First-principles data

Sc+W co-substituted ZrO2 with the tetragonal P42/nmc structure (cation-site fractions: 6.25% Sc, 3.12% W), σ = 0, single SQS configuration, Zr29Sc2WO64 by r2SCAN+rVV10 (remark: the cell is held, and may deform if free) -> mean Z* of Sc 4.07 e, mean Z* of Zr 5.45 e, mean Z* of W 6.24 e, mean Z* of O -2.70 e